Simulation summary

With PBEsol, we obtain for a neutral Ba monovacancy in BaMgS2O8 [R-3] (supercell size: 48 atoms) a total magnetization of the cell of 2 Bohr magnetons and a largest atomic spin magnetic moment of 0.099 Bohr magnetons. Calculations on Nb substituting for Pb in pyrite-type PbO2 [Pa-3] (1 in 16) with HSE06 (remark: doubtful: it includes the strain energy of another functional's geometry) yield a substitution energy of -7.3 eV. With r²SCAN+SOC, we obtain for the (100) surface of TaNb8 [I4/mmm] (14.7 Å film) an electronic density of states near the Fermi level (within about 0.2 eV) of 1.077 states/eV per atom. Calculations on the (0001) Ni3Sn-type Ni3In surface (film 6.2 angstroms in thickness) with r²SCAN yield a largest atomic spin magnetic moment of 0.618 Bohr magnetons. With PBEsol, we obtain for a substitutional Cu impurity at the Ag site (4-fold site) in CaAg5F8 [I-4] (1 out of 10) an electronic density of states near the Fermi level (within about 0.4 eV) of 0.281 states/eV per atom and a largest atomic spin magnetic moment of 0.655 Bohr magnetons. With PBEsol, we obtain for a substitutional Y impurity at the W site in D019 WIr3 (16.7% Y doping) an electronic density of states near the Fermi level (within about 0.4 eV) of 0.474 states/eV per atom. Calculations on Ca3RhIn3Ge2 [P-62m] with MACE-MPA-0 (machine-learned potential) yield an elastic tensor component C44 of 42.63 GPa, a Poisson's ratio (Hill) of 0.257, an aggregate compressional wave velocity VP of 4.253 km s⁻¹, a polycrystalline transverse sound velocity of 2.431 km s⁻¹ and a Debye temperature from elastic wave velocities of 281.9 K. With PBEsol, we obtain for a neutral Hg-on-Cd antisite defect (site 2 of 2) in Cd2HgZn3S6 [Pm] (24 atoms per supercell, pure elements as reference) a formation enthalpy of 0.9 eV.